Formula; Space group; Case; Functional; Remark; Result
bare C54-TiSi2(001); -; "surface Ti atom (bonded to 6 Si, and to O of the adsorbate; level with the adsorbate-free surface's top heavy atom) beside reacted SOCl2 (split into S (on Si and Ti), O (on Si and Ti) and 2 × Cl (on Ti)), coverage 0.64 per nm²"; r²SCAN on r²SCAN+rVV10 geometries; "the thin slab distorts; the surface is metastable, as it has a lower form; other products may be lower"; "Bader charge of Ti (ground state) 1.43 e; Bader charge of Ti (with the core hole, counting its charge) 1.02 e"
α-alumina; -; Ga dopant on an Al site paired with a La dopant on an Al site (Ga_Al–La_Al), charge -2, atom: O with 2 Al at 1.77 to 1.86 Å and 1 La at 2.10 Å, 2.1 Å from the defect; PBEsol ΔSCF on r²SCAN geometries; such values missed their lab check; core-level O 1s binding-energy shift (relative to the perfect crystal) -2.39 eV
H2O2/H3O⁺ oxidation of the Si-Si bond in the silicon cluster model SiH2(SiH3)-SiH3, in water; -; 3 further explicit waters, etchant at 1 mol/L, its parts already together, one-step oxidation; DLPNO-CCSD(T)/CBS//B3LYP-D4 plus ωB97M-V/SMD solvation; "this method missed its lab check; another saddle is lower in this method"; log10 of the Eyring rate per bond in s⁻¹ (25 °C, 1 mol/L of preassociated etchant) -10.3
baddeleyite (zirconia); -; Ge dopant on a Zr site paired with a Mg dopant on a Zr site (Ge_Zr–Mg_Zr), in its lowest form at each charge; HSE; "the pair may not be bound; not checked against measurements"; "change in formation energy at a hydrostatic volume change of -1.5% (charge -4, Fermi level at the valence band top) 250 meV; change in formation energy at a hydrostatic volume change of +1.5% (charge -4, Fermi level at the valence band top) -186 meV; change in formation energy at -2% biaxial strain in the (001) plane (charge -4, Fermi level at the valence band top) 647 meV; change in formation energy at +2% biaxial strain in the (001) plane (charge -4, Fermi level at the valence band top) -534 meV; change in formation energy at -1% strain under uniaxial stress along [100] (charge -4, Fermi level at the valence band top) 219 meV; change in formation energy at +1% strain under uniaxial stress along [100] (charge -4, Fermi level at the valence band top) -218 meV"
HCOOH* on hfac-precovered Rh(111) (1.3 hfac/nm²); -; 1.57 nm² cell, hfac: hexafluoroacetylacetonate; rev-vdW-DF2; -; "shortest bond from adsorbate O to surface Rh 2.14 Å; longest O-C bond length within the adsorbate 1.30 Å; C-H bond length within the adsorbate 1.10 Å; O-H bond length within the adsorbate 1.01 Å"
a-InGaZnO4 cooled at a rate of 270 × 10¹² K/s; -; O atom (neighbours In at 2.05 Å (which has 5 O), Zn at 2.09 Å (5 O), In at 2.11 Å (5 O), In at 2.45 Å (6 O)), defect-free, quenched sample 6, 1 eV broadening, energy scale calibrated to ZnO's measured peak; r²SCAN with a full core hole; "not checked against measurements; a learned potential made the glass"; "peak cross-section of the O K-edge absorption (1st of 3 peaks) 0.89 Mb; peak cross-section of the O K-edge absorption (2nd of 3 peaks) 0.84 Mb; peak cross-section of the O K-edge absorption (3rd of 3 peaks) 0.76 Mb"
amorphous oxide of Ga and Zn in the atomic ratio 2:1; -; "Ga atom (bonded to 4 O; 3.26 Å from the defect) at an O vacancy holding two H (charge +2; as one H on metal and a hydroxyl; the missing O was bonded to 2 Ga and 2 Zn; nearest metals Ga at 1.7 Å, Ga at 2.3 Å, Zn at 2.4 Å, Zn at 2.5 Å and Ga at 3.5 Å)"; r²SCAN; "such values missed their lab check; a learned potential made the glass"; "quadrupole coupling C_Q of ⁷¹Ga -8.7 MHz; field-gradient asymmetry η 0.58"
amorphous In-Ga-Zn oxide (In:Ga:Zn = 2:1:3); -; "O atom (neighbours Ga at 1.85 Å (which has 4 O), Zn at 2.08 Å (4 O), Zn at 2.15 Å (4 O), In at 2.17 Å (6 O); 2.29 Å from the defect) at an O vacancy holding one H (charge +1; as H on metal; the missing O was bonded to 1 Ga and 2 Zn; nearest metals Ga at 1.8 Å, Zn at 1.9 Å, Zn at 2.1 Å, Zn at 2.9 Å and Ga at 3.3 Å)"; r²SCAN ΔSCF; "not checked against measurements; a learned potential made the glass; without the cell's charged background, about 0.2 eV higher per unit of positive charge"; core-level O 1s binding-energy shift (relative to its element's mean in the defect-free film) 0.19 eV
acid attack by aqueous H3O⁺ on SiH3-OH that hydrolyzes its Si-O bond; -; 3 further explicit waters, etchant at 1 mol/L, associative path; ωB97M-V/C-PCM//B3LYP-D4; "this method missed its lab check; the change with temperature is unreliable; probably too high, as the hydronium must stay beside the bond"; "log10 of the Eyring rate per bond in s⁻¹ (80 °C, 1 mol/L of etchant) 5.5; log10 of the Eyring rate per bond in s⁻¹ (160 °C, 1 mol/L of etchant) 5.5"
disilicon dinitride oxide (Si2N2O); Cmc21; Co dopant on a Si site (Co_Si), charge 0, spin 5/2, about C1 symmetry, nucleus: Co with 1 O at 1.78 Å and 3 N at 1.81 to 1.84 Å, part of the defect and with the most spin; r²SCAN on HSE06 geometries; -; net spin on the atom (in its Voronoi cell) 3.083 electrons
amorphous oxide of Ga and Zn in the atomic ratio 5:1; -; "Ga atom (bonded to 6 O; 3.66 Å from the defect) at an O vacancy holding one H (charge -1; as H on metal; the missing O was bonded to 3 Ga; nearest metals Ga at 1.5 Å, Ga at 1.5 Å, Ga at 1.8 Å, Ga at 3.3 Å and Ga at 3.5 Å)"; LAK on r²SCAN geometries; "such values missed their lab check; a learned potential made the glass; metals trap two of the electrons"; quadrupole coupling C_Q of ⁷¹Ga 26.5 MHz
gas-phase dissociative electron attachment e⁻ + CoCp(C2Me2)(CO) → CoCp(C2Me2)⁻ + CO; -; C2Me2: 2-butyne; B2GP-PLYP-D3(BJ)//ωB97X-D3(BJ); "not checked against measurements; spin-contaminated"; thermochemical threshold energy at 0 K 1.05 eV
zinc-blende gallium phosphide; -; Os dopant on a Ga site (Os_Ga), charge 0, spin 1/2, about C3v symmetry, nucleus: P with 1 Os at 2.30 Å and 3 Ga at 2.37 Å, 2.3 Å from the atom with the most spin; HSE; the isotropic part lacks core polarization; "principal ³¹P hyperfine value (smallest in size) 72.9 MHz; principal ³¹P hyperfine value (middle in size) 72.9 MHz; principal ³¹P hyperfine value (largest in size) 161 MHz"
MoI4 adsorbed on Mo(110) precovered with 14.3 Zn per nm²; -; 1.12 nm² cell; r²SCAN+rVV10//rev-vdW-DF2; the same calculation in rev-vdW-DF2 missed its lab check on clean surfaces; adsorption energy (negative if bound) -3.34 eV
TiN(100) surface with one Ti atom 2.2 Å below it replaced by Pd; -; -; rev-vdW-DF2; run without spin, though it may be magnetic; "height of Pd above the clean surface's top atoms -1.58 Å; displacement of Pd from the lattice site 0.62 Å; distance from Pd to the nearest N 2.06 Å; distance from Pd to the nearest Ti 2.59 Å; Bader charge of Pd 0.17 e; largest displacement of a host atom 0.48 Å"
the reaction Ir(CH2CHCH2)(CO)3* → Ir(CH2CHCH)(CO)3* + H* on Ir(211) precovered with 5.5 H per nm²; -; 1.82 nm² cell; r²SCAN+rVV10//rev-vdW-DF2; "the same calculation in rev-vdW-DF2 missed its lab check on clean surfaces' barriers; an adsorbed state may be short-lived; it may split as it lands"; activation barrier from the adsorbed reactant 0.62 eV
reaction Hf(CH3O)(MeCp)(CH3)* → Hf(MeCp)(CH3)* + CH3O* on Si-terminated HfSi(210) (axes b < c < a); -; -; r²SCAN+rVV10//rev-vdW-DF2; this method puts whole depositions too far uphill; reaction energy (each species adsorbed separately) 0.71 eV
silicon-I; -; Sb substitutional paired with a Te substitutional (Sb_Si–Te_Si), net spin 0 μB at charge +1 and 1 μB at charge 0; HSE; "it has rearranged away from the named sites; depends on the cell's size; from an extrapolated curve; such barriers missed their lab check, and real ones can be far lower"; classical capture barrier from the configuration-coordinate curves (electron capture at charge +1) 0.02 eV
rutile SnO2; P42/mnm; Cr on Sn's site, charge -1, spin 3/2, about D2h symmetry, nucleus: Sn with 6 O at 2.03 to 2.09 Å, 3.68 Å from the atom with the most spin, mean of 4 alike; DD-PBE0 on HSE06 geometries; the isotropic part lacks core polarization; "isotropic ¹¹⁹Sn hyperfine coupling a -23.9 MHz; axial ¹¹⁹Sn hyperfine coupling b (A∥ = a + 2b) -0.94 MHz"
rearranged form of bare monoclinic HfO2(001), then modified (O replaced by 2 Br: 0.9 per nm²); -; recoil ejection of HfBr from the surface, kick along the outward normal to the group HfBr as a whole with ligands that it shared with its neighbours, which has 4 Hf-O and 1 Hf-Br bonds to the surface and whose Hf lies 1.93 Å below the highest atom, 1.06 nm² cell at 0 K; r²SCAN; -; "mean length of its Hf-O bonds to the surface (before the kick) 2.04 Å; length of its Hf-Br bond to the surface (before the kick) 3.62 Å; Hf-Br bond length within the group (before the kick) 2.53 Å; total Bader charge of the group (before the kick) 1.85 e; Bader charge of the kicked Hf (before the kick) 2.47 e; mean Bader charge of the Br bonded to it (before the kick) -0.65 e"
short-circuited W(110)/Hf0.5Zr0.5O2(001)/W(110) capacitor with a polar Pca2_1 film; -; 8 cation planes thick, ordered alloy, bcc W strained to fit the film, single domain, polarization counted from cubic fluorite, with Sn in place of all the outermost cations at its top interface, polarized away from the top interface, planes counted from the interface that the polarization points away from; r²SCAN+rVV10; "not checked against measurements; an interface reacted"; "mean cation Bader charge in cation plane 1 1.80 e; mean cation Bader charge in cation plane 2 2.67 e; mean cation Bader charge in cation plane 3 2.67 e; mean cation Bader charge in cation plane 4 2.67 e; mean cation Bader charge in cation plane 5 2.67 e; mean cation Bader charge in cation plane 6 2.67 e"
fluorine substituting for oxygen in amorphous indium gallium oxide with In:Ga = 3:1; -; mean over 3 sites with 3 In + 1 Ga around the defect's anion, Fermi level at the conduction band minimum, against ½F2 and ½O2; HSE; "a learned potential made the glass; not checked against measurements; some sites trap no further electrons"; formation energy (charge +1) -1.13 eV
Ni(dmap)2 adsorbed on Ni/Si-terminated NiSi(111) precovered with 2.6 H per nm²; -; 1.54 nm² cell, dmap: 1-dimethylamino-2-propoxide; r²SCAN+rVV10//rev-vdW-DF2; "the same calculation in rev-vdW-DF2 missed its lab check on clean surfaces; an adsorbed state may be short-lived"; change in adsorption energy from the clean surface (positive if weaker) 0.79 eV
gas-phase ligand exchange TiH(N(CH3)2)2Cl + SiH4 → TiH2(N(CH3)2)2 + SiH3Cl; -; -; ωB97X-D3(BJ); -; "transition-state entropy at 298 K and 1 bar (relative to the separated reactants, singlet path, step 1 of 2) -158.2 J/(mol K); zero-point contribution to the transition-state enthalpy (relative to the separated reactants, singlet path, step 1 of 2) 7.0 kJ/mol"